We ran DFT (LDA) on MnRhCoAl (space group F4̄3m, No. 216) and found that its volume is 11.9 Å³ per atom. We ran MACE-MPA-0 (machine-learned potential) on Ta₇Ni (space group Im3̄m, No. 229) and found that its volume is 17.3 Å³ per atom. We ran DFT (r2SCAN) on Ta3Ni4 (space group I4/mmm) and found that its volume is 13.7 Å³ per atom. We ran DFT (r2SCAN) on Cu2ZnGeTe4 (space group Fmm2) and found that its volume is 27.2 Å³ per atom. When C₁₆H₁₀ZnN₄S₄ (space group C2, No. 5) (+2% equibiaxial strain in (010)) is calculated with r2SCAN+D3(BJ), the volume is 12.2 Å³ per atom. We ran OFR2 on Sc₂P₂Se₃Te₃ (space group Pm, No. 6) (at 4 GPa) and found that its volume is 22.7 Å³ per atom. We ran r2SCAN+D3(BJ) on C4H11NO2Te (space group Pmn21) (at 3 GPa) and found that its volume is 7.7 Å³ per atom. We ran PET-OMAD-S (machine-learned potential) on Mo₂ZrTiSi₄ (space group Pm, No. 6) and found that its volume is 14.7 Å³ per atom. We ran PET-MAD-S 1.6 (machine-learned potential) on InSc₂Al₄N₇ (space group R3m, No. 160) (-1% equibiaxial strain in (0001)) and found that its volume is 12.1 Å³ per atom. When Hg₅Se₄Te (space group R3m, No. 160) is calculated with DFT (r2SCAN), the volume is 30.8 Å³ per atom. When LiAgC₂ (space group P6̄m2, No. 187) (+3% equibiaxial strain in (0001)) is calculated with MACE-MPA-0 (machine-learned potential), the volume is 18.9 Å³ per atom. We ran DFT (LDA) on WAl8 (space group I4/mmm) and found that its volume is 15.4 Å³ per atom. When Ta₂Ir₃Co₃ (space group P6̄m2, No. 187) is calculated with DFT-PBEsol, the volume is 13.3 Å³ per atom. We ran SOGGA on InSbS₂ (space group C2/m, No. 12) and found that its volume is 25.5 Å³ per atom. We ran MACE-MPA-0 (machine-learned potential) on Y₂NiZnO₆ (space group R3̄, No. 148) and found that its volume is 11.1 Å³ per atom. When Au₅Ag₄Sb (space group P3m1, No. 156) (at 16 GPa) is calculated with DFT-PBEsol, the volume is 17.8 Å³ per atom.